When a neutral K vacancy (V(K)) in KH (potassium hydride) (#225) (32-site supercell) is calculated with r2SCAN meta-GGA, the mean outward relaxation of the nearest neighbours around the defect is 0.186 Å and the greatest distance moved by any host atom is 0.186 Å.

When a neutral Ag-on-Zn antisite (14-fold site) in Rh2AgZn3 (Cmmm) (24-atom cell) is calculated with r2SCAN meta-GGA, the mean outward relaxation of the nearest neighbours around the defect is 0.024 Å and the greatest distance moved by any host atom is 0.100 Å.

We ran r2SCAN+D3(BJ) on a neutral Hf vacancy (V(Hf)) (site 2 of 3) in Hf3ZrS6Se2 (#156) (48-site supercell) and found that its mean outward relaxation of the nearest neighbours around the defect is -0.260 Å and its greatest distance moved by any host atom is 1.721 Å.

When a neutral Si antisite on the Nb site (Si(Nb)) in NbSi4C5 (#160) (40-site supercell) is calculated with r2SCAN meta-GGA, the mean outward relaxation of the nearest neighbours around the defect is -0.163 Å and the greatest distance moved by any host atom is 0.228 Å.

When a neutral Al vacancy (V(Al)) (site 1 of 2) in MnFeRh4Al2 (#123) (32-site supercell) is calculated with DFT (PBEsol), the mean outward relaxation of the nearest neighbours around the defect is -0.029 Å and the greatest distance moved by any host atom is 0.033 Å.

When a neutral vacancy (V(Al)) (site 1 of 2) in dhcp aluminum (36-site supercell) is calculated with r2SCAN meta-GGA, the mean outward relaxation of the nearest neighbours around the defect is -0.029 Å and the greatest distance moved by any host atom is 0.038 Å.

We ran r2SCAN meta-GGA on a neutral Zn vacancy (V(Zn)) (site 2 of 4) in CdZnSSe (#160) (48-site supercell) and found that its mean outward relaxation of the nearest neighbours around the defect is 0.140 Å and its greatest distance moved by any host atom is 0.192 Å.

When a neutral F vacancy (V(F)) (site 2 of 2) in Rb2PdAgF6 (#139) (30-site supercell) is calculated with DFT (PBEsol), the mean outward relaxation of the nearest neighbours around the defect is -0.185 Å and the greatest distance moved by any host atom is 0.253 Å.

We ran r2SCAN meta-GGA on a neutral Pb vacancy (V(Pb)) in HgPbO3 (#148) (40-site supercell) and found that its mean outward relaxation of the nearest neighbours around the defect is 0.142 Å and its greatest distance moved by any host atom is 0.537 Å.

When a neutral Ni vacancy (V(Ni)) in Zr3PtNi2Zn3 (#157) (27-site supercell) is calculated with r2SCAN meta-GGA, the mean outward relaxation of the nearest neighbours around the defect is 0.019 Å and the greatest distance moved by any host atom is 0.091 Å.

We ran r2SCAN meta-GGA on a neutral Y vacancy (V(Y)) in YZnSbO (#129) (32-site supercell) and found that its mean outward relaxation of the nearest neighbours around the defect is 0.221 Å and its greatest distance moved by any host atom is 0.221 Å.

When a neutral B antisite on the Rh site (B(Rh)) in Ti2Rh6B (#225) (36-site supercell) is calculated with r2SCAN meta-GGA, the mean outward relaxation of the nearest neighbours around the defect is -1.007 Å and the greatest distance moved by any host atom is 1.007 Å.